Computed values

Within r²SCAN, a (0001)-oriented surface of barium strontium iodide (Ba6SrI14) [R-3] is found to have a surface energy of 0.14 J/m². Within r²SCAN, platinum technetium oxide (Pt2TcO6) [P-31m] is found to have a ΔHf of -0.90 eV per atom. Within r2SCAN+U, Li2CoCrO4 [R-3m] is found to have a volume of 8.3 Å³/atom. Within r²SCAN, iron monosilicide [P2_1/c] is found to have a ΔHf of -0.25 eV per atom. When FeSi (FeSi type, P213) is measured, the formation enthalpy is -19.2 kcal/mol. Within GGA-PBEsol, rock-salt niobium carbide [Fm-3m] (compare: mixture) is found to have a PBEsol band gap of 0.00 eV. In the lab, NbC (Fm-3m) shows a band gap of 0 eV (NaCl type, a metal, no gap). Cu3AsTe4 [P-43m] was studied in r2SCAN+rVV10, where its ΔHf equals -0.03 eV per atom. Within r²SCAN, cobalt platinum silicide (CoPtSi) [Pnma] is found to have a rigidity modulus of 74 GPa and a Young's modulus E of 200 GPa. Co4RhGa8 intermetallic [P4/mmm] was studied in r²SCAN, where its volume equals 14.1 Å³/atom. bismuth copper oxide (BiCuO3) [R3c] was studied in r²SCAN, where its net spin moment equals 0.00 Bohr magnetons per atom. Within derived from the RPA on formation and cohesion (on r2SCAN's orbitals), lanthanum yttrium aluminum oxide (LaY2AlO6) [Cmc2_1] is found to have a random-phase approximation (RPA) formation energy E_f normalized per O atom of -6.19 eV. B2 AuMg (211) [Pm-3m] was studied in r²SCAN, where its surface energy equals 1.03 J/m². ZnCuIr2MgY [Cm] was studied in r²SCAN, where its rigidity modulus equals 57 GPa and its Young's modulus E equals 151 GPa.